Calculated properties

formula & symmetry & system & method & remark & E$_{surf}$ [J/m2] \\
\hline
Ag$_3$Au$_3$Ge$_{10}$P$_{12}$ & R3m & (21$\bar{3}$1)-oriented surface & r2SCAN+rVV10 & may be polar & 0.99 \\